crystal; case; theory; length of lattice vector a [angstrom]; mean NN distance [angstrom]; vertical height h between the lowest and highest atoms [angstrom]
cobalt silicide (Co₂Si₃); (0001) film, about 9 Å thick; PBEsol; 3.806; 2.289; 7.874